Task: estimate the r²SCAN result for a Si DB backed by three N atoms near the interface of Si₃N₄ with the polar faces of Al₀.₂₅Ga₀.₇₅N (1.0 Å inside the a-Si₃N₄ layer, measured from interface 2 with the N-face (0001̄) of Al₀.₂₅Ga₀.₇₅N) (remark: one site in one model; one charge is only metastable; the same calculation in HSE06 missed its lab check).
Answer: defect transition level (0/-1) above EV of Al₀.₂₅Ga₀.₇₅N 2.93 eV

Q: What does HISS give for oxygen vacancy near the Al₂O₃/Al₀.₂₅Ga₀.₇₅N(0001) interface (1.1 Å inside the a-Al₂O₃ layer, measured from interface 2 with the N-face (0001̄) of Al₀.₂₅Ga₀.₇₅N, site bonded to 3 Al atoms) (remark: one site in one model; a nearby site is lower; a lower state of another sort isn't counted; the defect moves or rebonds away from this site; a lower structure may be missing; the same calculation in HSE06 missed its lab check)?
A: The defect transition level (+2/0) above EV of Al₀.₂₅Ga₀.₇₅N is 2.12 eV.